First-principles data

## gaseous IrCl3
PBE0-D3(BJ) results
Ir-Cl distance (centre to ligand): 2.173 Å